Calculated properties

HfRuFeGe (space group F-43m) | r2SCAN+rVV10 | ΔE_f -0.44 eV/atom
TiNb2AlC3 (space group R3m) | RPA@r2SCAN (remark: doubtful: it includes the strain energy of another functional's geometry) | ΔE_f -0.39 eV/atom
SrNiYTaO6 (space group F-43m) | DFT-PBEsol | ΔE_f -2.54 eV/atom
CdCu4O5 (space group I4/mmm) | vdW-DF-C09 (remark: doubtful: it includes the strain energy of another functional's geometry) | ΔE_f -0.79 eV/atom
C12H8AgN5Se3 (space group C2) | DFT (LDA) (remark: doubtful: it includes the strain energy of another functional's geometry) | ΔE_f 0.23 eV/atom
Sr2TeBr2 (space group R-3m) | MACE-MPA-0+D3(BJ) (machine-learned potential) | ΔE_f -2.14 eV/atom
TiSnS2Se2 (space group Cm) | rev-vdW-DF2 | ΔE_f -0.81 eV/atom
Cd2GeSiN4 (space group I-42m) | PET-OMat-S (machine-learned potential) | ΔE_f -0.17 eV/atom
Ca3In2As4 (space group C2/m) | PET-OMat-S (machine-learned potential) | ΔE_f -0.73 eV/atom
TlAu2Sb (space group P4/mmm) | DFT-HSE06 (remark: doubtful: it includes the strain energy of another functional's geometry) | ΔE_f 0.04 eV/atom
YCu3P2 (space group P-3m1) | DFT-PBEsol | ΔE_f -0.63 eV/atom
Ba2AgPd3Al4 (space group P-4m2) | DFT-PBEsol | ΔE_f -0.55 eV/atom
SnPt3Te8 (space group C2/m) | rev-vdW-DF2 | ΔE_f -0.32 eV/atom
Hg4Cd2SeTe5 (space group Cm) | DFT-PBEsol | ΔE_f -0.23 eV/atom
C2H9N4O4Bi (space group Cc) | rVV10 | ΔE_f -0.63 eV/atom
Pb3V2O7 (space group I4/mmm) | SOGGA11 (remark: doubtful: it includes the strain energy of another functional's geometry) | ΔE_f -1.33 eV/atom
Li3AuCl4 (space group R3m) | DFT-PBEsol | ΔE_f -1.34 eV/atom
CdGe2O2Cl2 (space group C2/m) | rev-vdW-DF2 | ΔE_f -1.21 eV/atom
HfPt2S3Se3 (space group P3m1) | DFT-r2SCAN (remark: doubtful: it includes the strain energy of another functional's geometry) | ΔE_f -0.80 eV/atom
Rb4Mg2SnSi (space group Amm2) | DFT-PBEsol | ΔE_f -0.05 eV/atom
Fe6TlGe (space group P4/mmm) | DFT-HSE06 (remark: doubtful: it relaxed to a cell whose proportions differ from the given one's by over 8%) | ΔE_f 0.09 eV/atom
Pd6InSb (space group P4/mmm) | DFT-r2SCAN | ΔE_f -0.46 eV/atom
Pt10SnPb (space group Pmmm) | PET-MAD-S 1.6 (machine-learned potential) | ΔE_f -0.15 eV/atom
NaBaLaBr6 (space group P3) | DFT-r2SCAN | ΔE_f -2.39 eV/atom
WTa5Al2 (space group P-4m2) | DFT-PBEsol | ΔE_f -0.10 eV/atom
Al6PAs5 (space group R3) | r2SCAN+D3(BJ) (remark: doubtful: it includes the strain energy of another functional's geometry) | ΔE_f -0.62 eV/atom
Ti6Ga2C (space group P4/mmm) | BEEF-vdW | ΔE_f -0.47 eV/atom
CaAg2PbSSe3 (space group P1) | MS-PBEl (remark: doubtful: it includes the strain energy of another functional's geometry) | ΔE_f -0.51 eV/atom
GdAgS2 (space group I41md) | PET-OMat-S (machine-learned potential) | ΔE_f -1.33 eV/atom
SrMgPd2Hg (space group I-4m2) | DFT-r2SCAN | ΔE_f -0.56 eV/atom
Co4NiAl3 (space group P4mm) | DFT-r2SCAN | ΔE_f -0.28 eV/atom
Mg3HfIr8 (space group P3m1) | MS-B86bl (remark: doubtful: it includes the strain energy of another functional's geometry) | ΔE_f -0.41 eV/atom